DFT results

With r2SCAN, we obtain for monazite-type CaSO4 a theoretical band gap of 7.04 eV.
With r²SCAN+U, we obtain for Cu3MgFe4O12 [Im-3, cubic] a theoretical band gap of 0.00 eV.